DFT results

Compound  Space group  System  Theory  Remark  Result
isolated slab with 6 metal-atom layers built from bulk antipolar Pbca ZrO2 in the (100) orientation  -  indexed on a 10.1 × 5.3 × 5.1 Å cell, with 1 H2O taken up on each face per 27 Å² cell  one-shot HSE06 on r2SCAN+rVV10 orbitals and geometries  the same calculation in r2SCAN+rVV10 missed its lab check  surface energy γ (mean of both faces, relative to the crystal and free H2O at 0 K) 0.76 J/m^2; E_ads per H2O on the clean slab (negative if exothermic) -1.656 eV
anion-substituted rock-salt Ga0.75Sc0.25N with O on 6.25% of the anion sublattice and compensating vacancies on 2.08% of the cation sublattice  -  stress-free, one quasi-random Ga35Sc12N45O3 cell  HSE06 on r2SCAN+rVV10 geometries  this method missed its lab check  calculated band gap (counting any defect levels) 3.43 eV
Ag  No. 225  B substituting for Ag in an off-center position  DFT-r2SCAN  not checked against measurements  relative formation energy of B (most stable site = 0) 0.79 eV
gas-phase abstraction Cu(acac)2 + OH → Cu(CH3C(O)CHC(CH2)O)(acac) + H2O  -  acac: acetylacetonate  ωB97X-D3(BJ)  -  Hirshfeld partial charge on the Cu atom of the first product 0.65 e; new O–H bond length in the second product 0.96 Å; second-product Mayer bond order for the newly created O–H bond 1.00; net charge on O in the second product from Hirshfeld population analysis -0.33 e
HCl on F/H-terminated GaN(10-10) (one F atop every surface Ga, one H atop every surface N)  -  coverage 1.01 per nm², intact  rev-vdW-DF2//r2SCAN+rVV10  not checked against measurements; at best metastable, as a reacted form is lower in r2SCAN+rVV10  binding energy to the surface (negative if bound) -0.41 eV
Ti3AlC(001)/m-HfO2(001)/Ti3AlC(001) stack  -  O atom (bonded to 2 Hf at 2.02 to 2.04 Å and 1 La at 2.45 Å; bonded to the added La; 4.9 Å into the monoclinic HfO2(001) from the electrode's outer plane) at La on Hf's site (2.8 Å into the monoclinic HfO2(001) from the electrode's outer plane) in a stack  r2SCAN ΔSCF  atoms' shifts narrowly missed their lab check; one small model of the interface; the stack's own moments are left out; the shift's zero is unsure by a few tenths of an eV  O 1s core-level shift relative to the mean binding energy 3 to 5.5 Å from the metal in defect-free monoclinic HfO2(001) -0.62 eV
reaction Mo(PhEt)2* → Mo(cyclo[C(CHCH3)CHCHCHCHCH])(PhEt)* + H* on Mo(110) precovered with 4.6 CN per nm²  -  1.75 nm² cell, PhEt: ethylbenzene  harmonic transition-state theory on rev-vdW-DF2  this method missed its lab check on clean surfaces' barriers; any barrier to entering the layer is left out  log10(sr) at 300 °C, with sr the reactive sticking coefficient without blocking by the layer 0.0
fcc Cu(111)/ThSi2-type LaSi2(100) interface  -  listed from the bottom up, matched at 22:2 surface cells, strained by up to 2.5%, each crystal's close-packed rows turned from the last one's by 12°  r2SCAN + Landauer transport  this method missed its lab check on sharp joins of pure metals; an idealized interface  specific resistance (resistance × area) 1.47 fΩ m²; electron reflection coefficient R (mean), bottom Cu side incidence 69.4 %; R̄ (incident from the upper LaSi2) 31.4 %; Landauer G/A 0.3420 ×10¹⁵ S/m²
vacancy of B beside an adatom of H in free-standing monolayer h-BN  -  -  DFT-HSE06  such values missed their lab check  ε(0/-1) − Ev 2.44 eV; charge-state transition energy E(0/-1) on the absolute vacuum scale -4.13 eV
hydrogen interstitial (H_i) in the vicinity of the Si(001)–SiO2 interface (structural model 2)  -  7.3 Å into the Si from interface 1, bonded to 2 Si at charge +1, bonded to 1 Si at charge -1  HISS  one site in one model; a metastable level in HSE06; its depth differs with its charge; the same calculation in HSE06 missed its lab check  0/-1 CTL with respect to the VBM of Si 0.93 eV
amorphous HfO2 with 6.7 OH per nm²  -  surface O atom (bonded to H and Hf, and to Sn of the adsorbate; donating an H bond to O; 1.7 Å below the adsorbate-free surface's top heavy atom; one of 2 alike) beside reacted Sn(NMe2)4 (turned into C8H25N4Sn (with H from the slab, on Hf and O)), coverage 0.84 per nm²  HSE06 ΔSCF on r2SCAN+rVV10 geometries  its lab check passed, but had no case like this; one small patch, and a learned potential made the glass; other products may be lower  O 1s core-level binding energy (CLBE, from the surface's pre-adsorption vacuum level, aligned to one measured peak) 536.21 eV; ΔEB(O 1s) relative to the substrate line 1.86 eV
wurtzite GaN in which Be replaces 12.5% of the cations and 4.17% of the N sites are left vacant for charge compensation  -  stress-free, one quasi-random Ga42Be6N46 cell, uniform polarization reversal through the layered hexagonal structure  DFT-r2SCAN  not checked against measurements  polarisation switching barrier 452.8 meV per formula unit; reaction energy of polarization switching, E_final − E_initial, without dopant rearrangement 28.2 meV per formula unit; spontaneous polarization Ps (half the switched charge along c) 128.5 μC/cm2